OH-terminated amorphous HfO2 (6.7 OH nm⁻²), C atom (bonded to H and 2 C; one of 5 alike) of intact adsorbed benzaldehyde, 0.84 nm⁻² coverage
functional: HSE06 ΔSCF on r²SCAN+rVV10 geometries
remark: not checked against measurements; one small patch, and a learned potential made the glass; less sure, as electrons probably drifted into a level that the hole pulls down
core-level C 1s binding-energy shift (relative to C bonded to H and 2 C in gaseous benzaldehyde, 1.38 and 1.40 Å from its heavy neighbours): -0.58 eV

a regular Si-Si bond near the interface of SiO2 on Si(001) (model 2), 1.9 Å into the Si from interface 1, total charge 0, reaction: Si-Si + H2 → Si-H + H-Si
functional: r²SCAN+rVV10
remark: one path at one site in one model; not checked against measurements
energy of the initial state relative to the neutral site alone and H2 in the gas: 0.00 eV
energy of the transition state relative to the neutral site alone and H2 in the gas: 1.83 eV
energy of the final state relative to the neutral site alone and H2 in the gas: -0.03 eV

NbOI2-type NbOBr2 monolayer, at +4% strain along the metal-oxygen chain axis with the other axis held, uniform polarization reversal at fixed lattice
functional: r²SCAN+rVV10
remark: not checked against measurements
switching barrier: 178.26 meV per 8-atom cell

neutral Sr atom interacting with a neutral Os atom in vacuum, lowest-energy electronic solution found, head-on encounter, energy as E_CM
functional: scalar-relativistic r²SCAN
remark: not checked against measurements; lacks spin-orbit coupling, which matters here
distance of closest approach (at 1 eV): 1.891 Å
distance of closest approach (at 3 eV): 1.796 Å
distance of closest approach (at 10 eV): 1.617 Å
distance of closest approach (at 30 eV): 1.416 Å
distance of closest approach (at 100 eV): 1.170 Å

unsupported 8-cation-layer ZrO2 (100) slab cleaved from the tetragonal P42/nmc phase, Miller indices based on a 3.6 × 3.6 × 5.2 Å unit cell, relaxed in-plane lattice constants, areas taken before relaxation, unpassivated
functional: r²SCAN+rVV10
remark: not checked against measurements; the film left that phase as it relaxed, and what it became depends on the search
excess energy per surface area (mean of both faces, relative to the crystal): 1.193 J/m²
energy relative to the bulk monoclinic (P21/c) phase: 409.2 meV per cation
magnitude of the difference between its faces' vacuum levels: 0.00 eV

bare CoSi2(111), ending in a Si-Co-Si trilayer, surface Co atom (bonded to 7 Si, and to S of the adsorbate; 0.3 Å below the adsorbate-free surface's top heavy atom) beside intact adsorbed BuSH, coverage 0.91 per nm²
functional: PBEsol ΔSCF on r²SCAN+rVV10 geometries
remark: its lab check passed, but had no case like this; its calibration, in a metal, may not carry over
core-level Co 2p3/2 binding energy (from the Fermi level, calibrated to one measured line): 778.45 eV

OH-terminated 4H-SiC(0001) (one OH per surface Si atom), band of the Si-O stretch of OH bonded to Si (mixed with the motion of the slab's own bonds; the lower in wavenumber of 2 such; 11 modes per cell), 1.0 nm² surface cell
functional: PBEsol
remark: an idealized termination
mean length of the stretching bonds: 1.665 Å

gas-phase electron–TaCl4Br collision process yielding the TaCl3Br⁺ fragment ion, a neutral Cl atom and 2 free electrons
functional: B2GP-PLYP-D3(BJ)//ωB97X-D3(BJ)
remark: not checked against measurements
thermochemical threshold energy at 0 K: 10.65 eV

the reaction CHNC* + O* → CNC* + OH* on Co(0001)
functional: harmonic transition-state theory on rev-vdW-DF2
remark: this method missed its lab check on barriers
log10 of the forward rate constant in s⁻¹ (200 °C, per site at unit coverages): 1.2
log10 of the forward rate constant in s⁻¹ (300 °C, per site at unit coverages): 3.3
log10 of the forward rate constant in s⁻¹ (400 °C, per site at unit coverages): 4.7
log10 of the backward rate constant in s⁻¹ (300 °C, per site at unit coverages): 6.1

amorphous InGaZnO4 with 6.9 OH per nm², reaction O-GaMe2* + H2O → O-GaMe(OH)* + CH4 (co-reactant's ligand exchange; following O-H* + GaMe3 → O-GaMe2* + CH4; the grafted Ga is bonded to two O of the surface), 1.16 nm² cell
functional: transition-state theory on r²SCAN+rVV10
remark: this method missed its lab check on barriers; a lower path may exist; one patch of a glass that a learned potential made; other bonds change too; the barrier may be largely the molecule's release from another site
log10 of the rate of crossing the barrier in s⁻¹ (from the gas at 1 Torr, per free site, 200 °C): -2.3
log10 of the rate of crossing the barrier in s⁻¹ (from the gas at 1 Torr, per free site, 300 °C): -1.6
log10 of the rate of crossing the barrier in s⁻¹ (from the gas at 1 Torr, per free site, 400 °C): -1.1
log10 of the rate constant of crossing the barrier in s⁻¹ (from the adsorbed state, 100 °C): -5.5
log10 of the rate constant of crossing the barrier in s⁻¹ (from the adsorbed state, 200 °C): -1.7
log10 of the rate constant of crossing the barrier in s⁻¹ (from the adsorbed state, 300 °C): 0.8

the reaction ScCp2* → Sc(Cp)* + (Cp)* on Al/Sc-terminated Al3Sc(111)
functional: harmonic transition-state theory on optB88-vdW//rev-vdW-DF2
remark: the same calculation in rev-vdW-DF2 missed its lab check on barriers
log10 of the forward rate constant in s⁻¹ (200 °C): 6.8
log10 of the forward rate constant in s⁻¹ (300 °C): 7.9
log10 of the forward rate constant in s⁻¹ (400 °C): 8.7
log10 of the backward rate constant in s⁻¹ (300 °C, per site at unit coverages): 6.9

the reaction SiBr3N(CH3)2* → SiBr2N(CH3)2* + Br* on Si-terminated C54-TiSi2(111)
functional: rev-vdW-DF2
remark: this method missed its lab check
activation barrier from the adsorbed reactant: 0.54 eV
energy of the transition state relative to the gas-phase reactant: -0.20 eV